We ran PET-OMAD-S (machine-learned potential) on the PtNiAl2 (100) surface (Pmn21) (4.1 Å slab) and found that its surface energy σ is 1.7 J m-2.
We ran LDA on the YCuCoP2 (100) surface (I-4m2) (5.8 Å slab) (remark: doubtful: it includes the strain energy of another functional's geometry) and found that its surface energy σ is 1.8 J m-2.
Measurements on SiC (hexagonal, P63mc) find a mean surface energy of 3 J/m². We ran GGA-PBE on the rock salt carborundum (001) surface (16.2 Å slab) and found that its surface energy σ is 1.3 J m-2.
We ran r²SCAN on the MnCoPd2 (110) surface (Pmmm) (4.4 Å slab) (remark: doubtful: it includes the strain energy of another functional's geometry) and found that its surface energy σ is 1.5 J m-2.
We ran r²SCAN on the TiMoAl4 (001) surface (C2/m) (18.1 Å slab) and found that its surface energy σ is 1.8 J m-2.
When the (100) surface of CsAuBr3 perovskite (I4/mmm) (15.9 Å film) is calculated with GGA-PBE, the surface energy σ is 0.1 J m-2.
When the (311) face of ThB6 (thorium hexaboride) (Pm-3m) (4.9 Å slab) is calculated with r²SCAN, the surface energy σ is 2.3 J m-2.
When the CdHgTe2 (100) surface (Pmn21) (4.6 Å slab) is calculated with PET-OMat-S+D3(BJ) (machine-learned potential), the surface energy σ is 0.3 J m-2.